Formula; Space group; Theory; Remark; Computed band gap Eg [eV]
Cu4MnSi2S7; C2, #5; HSE; -; 2.70
ordered AgI0.5Cl0.5; I-42d, #122; HSE; -; 2.53
PtGeSe; P21/c; HSE; -; 0.27
Cs2RbAu3Sb2; R-3m; HSE; -; 1.71
Sc3Hf2N4; C2/m, #12; r²SCAN; -; 0.00
MnPt14Cu; P4/mmm; r²SCAN; -; 0.00
YbAgMo2O8; I-4, #82; HSE; -; 3.00
Cs2RbSb2Cl9; P-3m1, #164; HSE; -; 2.90
C3H5N3S; P21/c, #14; HSE; -; 4.44
Ra2MgUO6; Fm-3m, #225; r²SCAN; -; 2.23
cesium pentafluorotellurate(IV); Pnma, #62; r²SCAN; -; 5.48
RbNaHg2Sb2; P-3m1; HSE; -; 0.00
Sr2SmPaO6; P21/c, #14; r²SCAN; 4f levels left out; 3.84
MgRuF6; P-31c; HSE; -; 2.48
Na2CeUSe4; P2/m; HSE; -; 1.17
Li3TiPt4; I4/mmm, #139; r²SCAN; -; 0.00
ScMgIr4; F-43m, #216; r²SCAN; -; 0.00
La2RuAl3; R-3m, #166; r²SCAN; -; 0.00
Tl2PbNb2O7; C2/m; HSE; -; 2.49
C6H14N4O8S2; Cc, #9; HSE; -; 4.65
Ba2UTiTe7; Pnma, #62; HSE; -; 0.00
NbMoO4; Cmmm, #65; HSE; -; 0.90
Sr2CuPtO6; P21/c, #14; r2SCAN+U; -; 0.00
Y6Fe2Pd; Immm, #71; r²SCAN; -; 0.00